Computed values

Hf4MoC3N2 in R-3m by r2SCAN => lattice constant a 3.219 Å, lattice constant c 39.10 Å
Pt2Te3 in R-3m, no. 166, gallium atom occupying a platinum lattice site (Ga_Pt) (next to 6 Te), 25% Ga by LAK => density of states within about 0.4 eV of the Fermi level 0.414 states/eV per atom
Ag2CuSe4Sn in I-4, no. 82, (100)-oriented surface, 5.9 Å film by r2SCAN+D3(BJ) => work function 5.2 eV
V5Cr4Zn in P4/mmm, (110) surface, 6.2 Å film by HISS => density of states within about 0.2 eV of the Fermi level 0.524 states/eV per atom
In2MgPo4 in I-4, no. 82, neutral vacant indium site (Va_In) (site 2 of 2), 35-atom cell, from the pure elements by SG4 => formation energy 1.8 eV
Au3GaSn in P2_1/m, no. 11, (010)-oriented surface, 4.2 Å film by r2SCAN => work function 4.5 eV
Ag2CaSe2 in P-3m1, no. 164, bismuth atom occupying a calcium lattice site (Bi_Ca), 1 in 6 by HSE06 (remark: doubtful: it includes the strain energy of another functional's geometry) => substitution energy 5.0 eV
Al2As7B2In4Sb in Cm, no. 8 by r2SCAN => formation energy -0.1 eV/atom
Mo13W2 in P-1, no. 2 by HISS => density of states within about 0.4 eV of the Fermi level 0.401 states/eV per atom
Ta3MoSi2 in Fmm2, (110) surface, 6.5 Å film by r2SCAN+SOC => work function 4.1 eV
BaCoLa2 in R-3m, no. 166, (11-20)-oriented surface, 8.1 Å film by PBEsol => density of states within about 0.2 eV of the Fermi level 1.415 states/eV per atom
InMg2SnSr in I4mm, no. 107, (100)-oriented surface, 9.3 Å film by AM05 (remark: doubtful: it includes the strain energy of another functional's geometry) => surface energy 0.9 J/m2